Simulation summary

We ran BEEF-vdW on InTeS in Cmcm and found that its density of states within about 0.4 eV of the Fermi level is 0.212 states/eV per atom.
We ran PBEsol on Y2Au2Zn3 in No. 12 and found that its density of states within about 0.4 eV of the Fermi level is 0.569 states/eV per atom.
We ran PBEsol on the point defect As_Ge (site 1 of 2) in Y8Ge5Sn in No. 82 (1 in 10) and found that its density of states within about 0.4 eV of the Fermi level is 0.534 states/eV per atom.
When the point defect Al_Si (site 1 of 4) in Ge5Si4C in No. 44 (1 in 20) is calculated with r2SCAN, the density of states within about 0.4 eV of the Fermi level is 0.091 states/eV per atom.
We ran N12 on Zn substituting for Cu (9-fold site) in Sc3Cu4Sn2 in P31m (1 in 12) and found that its density of states within about 0.4 eV of the Fermi level is 0.578 states/eV per atom.
When a neutral Sc-on-Zn antisite in ScZnVO4 in Imma (28-atom cell) is calculated with r2SCAN, the density of states within about 0.4 eV of the Fermi level is 0.207 states/eV per atom, the spin polarisation near the Fermi level is 100 %, the net spin moment of the cell is 9 μB and the largest spin moment on one atom is 1.799 μB.
When Mo2Fe in No. 69 is calculated with PBEsol (remark: doubtful: the cells may differ in a second way, such as a distortion that only some of them made, so their differences needn't come from the stated change), the density of states within about 0.4 eV of the Fermi level is 1.044 states/eV per atom.
When a neutral Zr-on-Sb antisite in Zr6GeSb2 in P31m (27-atom cell) is calculated with r2SCAN+SOC, the density of states within about 0.4 eV of the Fermi level is 0.660 states/eV per atom.